Computed values

formula  space group  method  result
Re4PaY  P-3m1  DFT-r2SCAN  elongation of the Wulff polyhedron 1; ECS flatness 1.014; area fraction of the dominant facet family in the Wulff shape 19 %; weighted surface energy γ̄ (Wulff shape) 2.39 J/m2; energy of formation for a particle 5 nanometres in size 0.144 eV per atom; sphericity of the Wulff shape 0.97
CdAg2SiSe2S2  C2  the study of doping limits (r2SCAN, against HSE06's band edges)  n-type doping limit below the conduction band minimum 0.67 eV; Fermi-level limit for hole doping, measured upward from the top of the valence band 0.23 eV; max(n-type doping limit below CBM, p-type doping limit above VBM) 0.67 eV